{"compound": "free-standing (010) slab of polar orthorhombic (Pca21) Hf₀.₅Zr₀.₅O₂ with 6 cation layers", "system": "polarization along the c axis, alternating Hf/Zr layers, coverage of 1 HCl per 27 Å² on each surface", "method": "r²SCAN+rVV10", "remark": "not checked against measurements; sensitive to the arrangement of H", "vacuum-level difference ΔE_vac between the two sides (absolute value) [eV]": 0.00, "shift in bulk-based ionization potential from the bare-slab value (averaged over both surfaces) [eV]": 0.55}
{"compound": "the aqueous cleavage of the Ge-Cl bond of Ge(OH)3-Cl by OH⁻", "system": "3 further explicit waters, etchant at 1 mol/L, an alternative to the lowest path found, associative path", "method": "LC-ωPBE-D3(BJ)/SMD//B3LYP-D4", "remark": "this method missed its lab check", "ΔG‡ at 25 °C (maximum rise in G from the reactants or any prior minimum) [kJ mol⁻¹]": 38.6}